Simulation summary

compound  case  functional  remark  result
NH2* → NH* + H* over Ru(10-15) with a NH precoverage of 8.9 per nm²  A = 1.35 nm²  harmonic transition-state theory on rev-vdW-DF2  this method missed its lab check on clean surfaces' barriers; the layer rearranges into a higher form than its reference, and a lower one may exist  log10 of the reverse rate constant in s⁻¹ at 300 °C, per site at unit coverages 4.8
gaseous Ti(OMe)4(OMe2)  name: (dimethyl ether)tetramethoxotitanium  ωB97M-V//ωB97X-D3(BJ)  -  O 2p weight in the hole orbital created by vertical ionization 80 %; H 1s weight in the hole orbital created by vertical ionization 13 %; C 2p weight in the hole orbital created by vertical ionization 5 %; RMS radius of the vertically ionized orbital 2.1 Å